Compound; Space group; System; Functional; Result
tetragonal AgI; P4/nmm; +3% biaxial strain in the (001) plane; PBE+D3(BJ); strain normal to the (001) plane -4.799 %
monoclinic Zr3HfC4; C2/m; +3% isotropic strain within the (010) plane; RPBE; volume 14 Å³ per atom
Sc6InN7; R-3m; -; PET-MAD-S 1.6 (machine-learned potential); "shear modulus (Hill average) 150.2 GPa; Young's modulus (Hill average) 359.8 GPa; elastic constant C11 414.4 GPa; elastic constant C12 95.38 GPa; elastic constant C13 87.89 GPa; elastic constant C33 415.2 GPa"
cubic SnGe; F-43m; -0.5% isotropic strain within the (110) plane; GFN1-xTB (tight binding); volume 28 Å³ per atom